First-principles data

Y5PtBi2 (Pnma, orthorhombic) by r²SCAN+rVV10 => magnetisation 0.060 T, spin polarisation at Fermi level 22 %
Ca2Mg5Zn4 (Immm, orthorhombic) by r²SCAN => interband ε2 (0.5 eV) 116, interband ε2 (0.75 eV) 85, interband ε2 (1 eV) 61, interband ε2 (1.25 eV) 42, interband ε2 (1.5 eV) 26, interband ε2 (2 eV) 15